Calculated properties

Calculations on the (100) MnFe surface [Pnma] (spin polarization neglected) with GGA-PBEsol yield an E_vac − EF of 4.80 eV.

Calculations on the (10-14) surface of Cr2GeC [P63/mmc] (no spin) with GGA-PBEsol yield an E_vac − EF of 4.15 eV.

With r²SCAN, we obtain for the (001) ScAsS surface [Pnma] an E_vac − EF of 4.91 eV.

Calculations on the (10-14) surface of Sc3N [P-3m1] with r²SCAN yield an E_vac − EF of 3.09 eV.

Calculations on the (01-12) surface of CdSnAs2 [R-3m] with r²SCAN+rVV10 yield an E_vac − EF of 5.17 eV.

With r²SCAN, we obtain for the (10-10) AlNb2N3 surface [P6_3/mmc] an E_vac − EF of 3.70 eV.

Calculations on the (212) ZrRh2Pt surface [P4/mmm] with r²SCAN yield an E_vac − EF of 4.37 eV.

Calculations on the (310) Ni3SnN surface [Pm-3m] (spin polarization neglected) with r²SCAN yield an E_vac − EF of 4.56 eV.

With r²SCAN, we obtain for the (211) surface of Mn4Zn3Ga [Im-3m] an E_vac − EF of 4.37 eV.

Calculations on the (100) CrThS3 surface [Pnma] with r²SCAN+rVV10 yield an E_vac − EF of 4.82 eV.

With r²SCAN, we obtain for the (112) ordered MnRh2Sn0.5Ge0.5 surface [P4/mmm] an E_vac − EF of 4.66 eV.

Calculations on the (101) surface of MnFeAl [P4/mmm] with r²SCAN yield an E_vac − EF of 3.74 eV.

Calculations on the (012) FeSi surface [P2_1/c] with r²SCAN yield an E_vac − EF of 4.93 eV.

Calculations on the (116) Be5SiB2C surface [I-4m2] with r²SCAN yield an E_vac − EF of 4.74 eV.

With GGA-PBEsol, we obtain for the (103) ScTi4Mn2 surface [I4/mmm] an E_vac − EF of 3.81 eV.

Calculations on the (001) surface of BaLaFe4As4 [P4/mmm] with r²SCAN yield an E_vac − EF of 1.61 eV.

Calculations on the (0001) Nb2Mn3Be surface [R-3m] (spin polarization neglected) with GGA-PBEsol yield an E_vac − EF of 3.82 eV.

With r²SCAN, we obtain for the (001) Mn2Ni4Al3 surface [I4/mmm] an E_vac − EF of 3.48 eV.

With r²SCAN+rVV10, we obtain for the (102) Ag2ZnSn surface [P4/mmm] an E_vac − EF of 4.39 eV.

Calculations on the (201) Hf2Si surface [Pnma] with r²SCAN yield an E_vac − EF of 4.03 eV.

With r²SCAN+rVV10, we obtain for the (110) surface of RbK2I2 [P4/nmm] an E_vac − EF of 1.90 eV.

With r²SCAN+U, we obtain for the (10-14) FeGaO3 surface [P6_3/mmc] an E_vac − EF of 6.33 eV.

With r²SCAN, we obtain for the (001) VPd2 surface [C2/c] an E_vac − EF of 4.54 eV.

With r²SCAN, we obtain for the (100) Fe3Si surface [Pm-3n] an E_vac − EF of 3.88 eV.

With r²SCAN, we obtain for the (211) Co2Be surface [I4/mcm] an E_vac − EF of 4.68 eV.

Calculations on the (001) Cu3GaTe4 surface [I-42m] with r²SCAN+rVV10 yield an E_vac − EF of 5.36 eV.

Calculations on the (11-22) TiCrSn4 surface [P6_222] with r²SCAN yield an E_vac − EF of 4.06 eV.

With GGA-PBEsol, we obtain for the (010) Mo2Re2H3 surface [Pbam] an E_vac − EF of 4.35 eV.

With r²SCAN, we obtain for the (105) Mn4Cu surface [I4/mmm] an E_vac − EF of 4.32 eV.

Calculations on the (211) CsCl-type VRu surface with r²SCAN yield an E_vac − EF of 4.15 eV.

Calculations on the (012) MnPd surface [P2_1/c] with r²SCAN yield an E_vac − EF of 4.33 eV.

With r²SCAN, we obtain for the (010) Sc3GeSe2 surface [Immm] an E_vac − EF of 3.32 eV.